{"formula": "Zn14I2O21", "sg": "P-31m", "xc": "r²SCAN", "mean atomic volume [Å³/atom]": 11.2}
{"formula": "Fe3Mo2S3", "sg": "Imm2, orthorhombic", "xc": "r²SCAN", "mean atomic volume [Å³/atom]": 14.6}
{"formula": "GaO2Tl", "sg": "Ima2, orthorhombic", "xc": "r²SCAN", "mean atomic volume [Å³/atom]": 15.7}
{"formula": "NiHfSe2", "sg": "P3m1", "xc": "r²SCAN", "mean atomic volume [Å³/atom]": 19.3}
{"formula": "Mo2NbTi", "sg": "Fm-3m, cubic", "xc": "r²SCAN", "mean atomic volume [Å³/atom]": 16.2}
{"formula": "CaBe2(BO3)2", "sg": "P-1", "xc": "r²SCAN", "mean atomic volume [Å³/atom]": 9.5}
{"formula": "BBr2Zr2", "sg": "R-3m, rhombohedral", "xc": "r2SCAN+rVV10", "mean atomic volume [Å³/atom]": 21.0}
{"formula": "B2CaF2O3", "sg": "P31m, trigonal", "xc": "r²SCAN", "mean atomic volume [Å³/atom]": 9.2}